DFT results

Mg2Zn2TeSe3 (space group Fmm2), -0.75% equibiaxial strain in (001)
functional: DFT (PBE)
mean electron mass: 0.14 electron masses